Computed values

barium orthovanadate [R-3m], Ru replacing vanadium, 1 in 8
functional: MS-PBEl
remark: doubtful: it includes the strain energy of another functional's geometry
ΔE<sub>sub</sub>: 7.13 eV

Co2Cu5 [I4/mmm], (110) surface, 8.8 Å film
functional: vdW-DF-cx
DOS within ~0.2 eV of E<sub>F</sub>: 0.706 states/eV per atom
spin polarisation in the vicinity of the Fermi level: -49.77 %
largest local magnetic moment (spin contribution): 1.799 μ_B

Zn8CdSe9 [P1], far pair
functional: r2SCAN+rVV10
computed widest DOS gap near the Fermi level E<sub>F</sub>: 1.728 eV
computed E<sub>gap</sub> (HOMO-LUMO): 1.728 eV

ordered Sn<sub>0.4</sub>Ge<sub>0.6</sub> [C2/m], P replacing Ge (site 2 of 3), 1 in 18
functional: optPBE-vdW
remark: doubtful: it includes the strain energy of another functional's geometry
ΔE<sub>sub</sub>: 0.45 eV